Calculations on Au substituting for Mg in rock salt magnesia (charge +2, spin 1/2, about D4h symmetry, nucleus: Mg with 6 O at 2.04 to 2.11 Å, 4.29 Å from the atom with the most spin, mean of 2 alike) with PBEsol on HSE06 geometries yield a quadrupole coupling eQVzz/h of ²⁵Mg of -0.77 MHz and a net spin on the atom (in its Voronoi cell) of 0.012 electrons.